Computed values

the Al impurity in a Σ7 [-111](321) symmetric tilt boundary of FCC Ir (substitutional at Ir site, 1.21 solute atoms/nm²) was studied in r2SCAN, where its minimum Al-Ir internuclear distance equals 2.49 Å, its q_Bader(Al solute) equals 2.22 e and its expansion normal to the boundary relative to the clean boundary equals 0.00 Å.